{"formula": "clean Si(001)-2×1", "case": "reaction SiH2Cl2(g) → SiHCl2* + H* (dissociative adsorption) at neighbouring atoms of two dimers in one row (bare Si and bare Si), 2.36 nm² cell", "xc": "transition-state theory on HSE06-D3(BJ)//r2SCAN+rVV10", "remark": "r2SCAN+rVV10 missed its lab check on barriers; the path was followed in a higher electronic state", "log10 of the rate constant of crossing the barrier in s⁻¹ (from the adsorbed state, 800 °C)": 10.6, "log10 of the rate constant of crossing the barrier in s⁻¹ (from the adsorbed state, 1000 °C)": 10.8}
{"formula": "Si(001)-(2×1), bare except at the reaction site", "case": "reaction SiH2Cl* → SiH2* + Cl* (decomposition of an adsorbed fragment; the group's Cl moves to a surface Si atom that is three or more bonds from its site, and its Si atom bonds to a surface Si atom that is two bonds from its site) at the two atoms of one dimer (Si-SiH2Cl and Ge-Cl), 2.36 nm² cell", "xc": "transition-state theory on rev-vdW-DF2//r2SCAN+rVV10", "remark": "r2SCAN+rVV10 missed its lab check on barriers; a lower path may exist; a state with two lone dangling bonds may have a lower, spin-polarized form", "log10 of the rate constant of crossing the barrier in s⁻¹ (400 °C)": 7.7, "log10 of the rate constant of crossing the barrier in s⁻¹ (600 °C)": 8.7, "log10 of the rate constant of crossing the barrier in s⁻¹ (800 °C)": 9.3, "log10 of the rate constant of crossing the barrier in s⁻¹ (1000 °C)": 9.7}
{"formula": "low-cristobalite SiO2(101) with 4.9 F per nm²", "case": "etch step (*O)3SiF + F(g) → (*O)2SiF2 + *O• (F• breaking the Si-O back bond, from the Si side), 1.63 nm² cell", "xc": "transition-state theory on r2SCAN+rVV10", "remark": "this method missed its lab check on barriers; a barrierless path may exist; semilocal DFT tends to lower or remove radicals' barriers", "log10 of the rate constant of crossing the barrier in s⁻¹ (from the adsorbed state, 25 °C)": 11.3, "log10 of the rate constant of crossing the barrier in s⁻¹ (from the adsorbed state, 250 °C)": 11.7, "log10 of the rate constant of crossing the barrier in s⁻¹ (from the adsorbed state, 600 °C)": 11.9}